Calculated properties

Task: estimate the r²SCAN+U+rVV10 shifted to the HSE06 gap result for InV(BF4)F2 in P1.
Answer: refractive index at long wavelengths 1.58, electronic permittivity 2.49, refractive index at 589 nm 1.61, birefringence at long wavelengths 0.019, birefringence at 589 nm 0.027 and Abbe number 25

Q: What does r²SCAN+rVV10 shifted to the HSE06 gap give for tetragonal Cs2KAuO2 in P42/mnm?
A: The refractive index at long wavelengths is 1.92, the electronic permittivity is 3.68, the refractive index at 589 nm is 2.00, the birefringence at long wavelengths is 0.040, the birefringence at 589 nm is 0.044 and the Abbe number is 14.

Task: estimate the r²SCAN shifted to the HSE06 gap result for triclinic RbY(SeO3)Cl2 in P-1.
Answer: refractive index at long wavelengths 1.65, electronic permittivity 2.74, refractive index at 589 nm 1.68, birefringence at long wavelengths 0.053, birefringence at 589 nm 0.057 and Abbe number 43

Task: estimate the r²SCAN+rVV10 shifted to the HSE06 gap result for monoclinic C13H9N5O5Zn in C2/c.
Answer: refractive index at long wavelengths 1.84, electronic permittivity 3.37, refractive index at 589 nm 1.89, birefringence at long wavelengths 0.447, birefringence at 589 nm 0.507 and Abbe number 21